Computed values

Compound & Symmetry & System & Method & Remark & Formation energy [eV per atom] \\
\hline
monoclinic Sn$_{5}$Se$_{6}$ & C2/m & - & DFT (PBEsol) & - & -0.41 \\
hexagonal Na$_{3}$Sr$_{3}$AsSb$_{2}$ & P-62m & - & MS0 & - & -0.90 \\
monoclinic Y$_{5}$ScNi$_{2}$Zn$_{4}$ & C2/m & - & MACE-MPA-0 (machine-learned potential) & - & -0.36 \\
monoclinic Cu$_{2}$Co$_{2}$TiSnSe$_{8}$ & C2/m & - & r2SCAN meta-GGA & - & -0.52 \\
orthorhombic Ba$_{2}$AgPd$_{3}$Zn$_{4}$ & C222 & - & r2SCAN meta-GGA & - & -0.44 \\
LaCuRhGe2 & I-4m2 & - & r2SCAN+SOC & doubtful: it includes the strain energy of another functional's geometry & -0.71 \\
trigonal MgPbSnS$_{3}$ & P3m1 & - & SCAN+rVV10 & doubtful: it includes the strain energy of another functional's geometry & -0.86 \\
tetragonal LaFeSi$_{3}$ & I4mm & - & PET-OMat-S (machine-learned potential) & - & -0.58 \\
rhombohedral Ga$_{2}$Al$_{3}$As$_{2}$Sb$_{3}$ & R3m & - & PET-OMAD-S+D3(BJ) (machine-learned potential) & - & -0.12 \\
orthorhombic ordered CdSe$_{0.4}$Te$_{0.6}$ & Imm2 & - & r2SCAN+D4 & doubtful: it includes the strain energy of another functional's geometry & -0.61 \\
HfTiAsP & P-3m1 & - & HSE06 hybrid DFT & doubtful: it includes the strain energy of another functional's geometry & -1.29 \\
monoclinic ordered PtS$_{1.25}$Te$_{0.75}$ & Pm & 2D sheet, 1 layer & rVV10 & - & -0.31 \\